First-principles data

When MnMoO4 (manganese molybdenum oxide) in C2/c, no. 15 is calculated with r²SCAN+U, the D_calc is 4.16 g/cm³. In experiments on MnMoO4 (α, C2/m), the density is 4.05 g/cm³ (297 K, pycnometry).

We ran r2SCAN on YNi6Zn6 intermetallic in Immm, no. 71 and found that its D_calc is 8.11 g/cm³, its energy above the convex hull of competing phases is 31 meV per atom, its E_coh per atom is 3.43 eV atom⁻¹ and its N(E_F) is 0.48 per eV per atom.

We ran r²SCAN+rVV10 on PbNdO (lead neodymium oxide) in P4/nmm, no. 129 and found that its D_calc is 8.95 g/cm³, its energy above the convex hull of competing phases is -36 meV per atom and its N(E_F) is 0.20 per eV per atom.

We ran r²SCAN+U on Ti8O13 in R-3 and found that its D_calc is 3.88 g/cm³ and its energy above the convex hull of competing phases is 36 meV per atom.

We ran r2SCAN on FeB2 in Pnma and found that its D_calc is 6.06 g/cm³, its energy above the convex hull of competing phases is 40 meV per atom and its E_coh per atom is 5.82 eV atom⁻¹.

When antifluorite GeMg2 in Fm-3m, no. 225 is calculated with r2SCAN, the D_calc is 3.14 g/cm³, the energy above the convex hull of competing phases is -103 meV per atom and the E_coh per atom is 2.79 eV atom⁻¹. Experimentally, it has a density of 3.09 g/cm³ (298 K).

We ran r2SCAN on Li6Sn2O7 (lithium tin oxide) in P-1, no. 2 and found that its D_calc is 4.23 g/cm³, its energy above the convex hull of competing phases is 11 meV per atom and its E_coh per atom is 4.43 eV atom⁻¹.

When Sn2Te3 (tin telluride) in R-3m, no. 166 is calculated with rev-vdW-DF2, the D_calc is 6.50 g/cm³, the energy above the convex hull of competing phases is 33 meV per atom and the N(E_F) is 0.50 per eV per atom.

We ran r2SCAN on LiCa2Ge2 (lithium calcium germanide) in C2/m, no. 12 and found that its D_calc is 3.36 g/cm³, its energy above the convex hull of competing phases is 20 meV per atom, its E_coh per atom is 3.34 eV atom⁻¹ and its N(E_F) is 0.37 per eV per atom.

We ran r2SCAN on AlITe in Pnnm, no. 58 and found that its D_calc is 3.95 g/cm³, its energy above the convex hull of competing phases is -20 meV per atom and its E_coh per atom is 3.05 eV atom⁻¹.

When Ti4MnSb2 in I4/mcm is calculated with r2SCAN, the D_calc is 6.08 g/cm³, the energy above the convex hull of competing phases is 24 meV per atom, the E_coh per atom is 4.33 eV atom⁻¹ and the N(E_F) is 0.41 per eV per atom.

When BaCaSn intermetallic in Pnma, no. 62 is calculated with r²SCAN+rVV10, the D_calc is 4.36 g/cm³, the energy above the convex hull of competing phases is -58 meV per atom and the E_coh per atom is 3.46 eV atom⁻¹.

We ran r2SCAN on Ru4Pt3 intermetallic in R-3m, no. 166 and found that its D_calc is 16.40 g/cm³, its energy above the convex hull of competing phases is 77 meV per atom, its E_coh per atom is 5.97 eV atom⁻¹ and its N(E_F) is 1.28 per eV per atom.

When chalcopyrite InLiS2 in I-42d, no. 122 is calculated with r²SCAN+rVV10, the D_calc is 3.44 g/cm³ and the E_coh per atom is 3.73 eV atom⁻¹. Experimentally, InLiS2 (orthorhombic, Pna21) has a density of 3.54 g/cm³.

We ran r2SCAN on Y12Al3O5 (yttrium aluminum oxide) in Ia-3d, no. 230 and found that its D_calc is 4.49 g/cm³, its energy above the convex hull of competing phases is 115 meV per atom, its E_coh per atom is 5.37 eV atom⁻¹ and its N(E_F) is 0.42 per eV per atom.

We ran r2SCAN on TmCu3Ni4O12 (thulium copper nickel oxide) in Im-3, no. 204 and found that its D_calc is 7.19 g/cm³, its energy above the convex hull of competing phases is -4 meV per atom and its N(E_F) is 0.18 per eV per atom.

We ran r2SCAN on YFe3 intermetallic in R-3m, no. 166 and found that its D_calc is 6.75 g/cm³, its energy above the convex hull of competing phases is 28 meV per atom, its E_coh per atom is 4.52 eV atom⁻¹ and its N(E_F) is 0.58 per eV per atom.

We ran r2SCAN on Sc5Co intermetallic in Cmcm, no. 63 and found that its D_calc is 3.54 g/cm³, its energy above the convex hull of competing phases is 46 meV per atom, its E_coh per atom is 4.20 eV atom⁻¹ and its N(E_F) is 0.78 per eV per atom.

We ran r²SCAN+U on PbMn2O6 (lead manganese oxide) in P-31m, no. 162 and found that its D_calc is 7.11 g/cm³ and its energy above the convex hull of competing phases is -30 meV per atom.

When Hg3In2Te6 (mercury indium telluride) in C2, no. 5 is calculated with r2SCAN, the D_calc is 6.75 g/cm³, the energy above the convex hull of competing phases is 4 meV per atom and the E_coh per atom is 2.13 eV atom⁻¹.

We ran r2SCAN on AsCV2 in P63/mmc, no. 194 and found that its D_calc is 6.66 g/cm³, its energy above the convex hull of competing phases is 12 meV per atom, its E_coh per atom is 5.58 eV atom⁻¹ and its N(E_F) is 0.59 per eV per atom. In experiments on it, the density is 6.63 g/cm³ (theoretical density from lattice parameters).

When Au7CdAl2 intermetallic in I4/mmm, no. 139 is calculated with r2SCAN, the D_calc is 14.09 g/cm³, the energy above the convex hull of competing phases is 3 meV per atom, the E_coh per atom is 3.45 eV atom⁻¹ and the N(E_F) is 0.29 per eV per atom.

We ran r²SCAN+rVV10 on As3CaNaO9 in P-1, no. 2 and found that its D_calc is 3.75 g/cm³, its energy above the convex hull of competing phases is 74 meV per atom and its E_coh per atom is 4.54 eV atom⁻¹.

When Cd4TeSeS2 in I-42m is calculated with r²SCAN+rVV10, the D_calc is 5.33 g/cm³, the energy above the convex hull of competing phases is 24 meV per atom and the E_coh per atom is 2.76 eV atom⁻¹.